| formula | symmetry | method | formation enthalpy [eV per atom] |
|---|---|---|---|
| CuAlSeS | Cc | DFT-HSE06 | -0.90 |
| TaTi3C4 | Cmmm | DFT-r2SCAN | -1.02 |
| LaScSe3 | Pnma | DFT-PBEsol | -1.90 |
| Cs2SrPbCl6 | Fm-3m | DFT-HSE06 | -2.01 |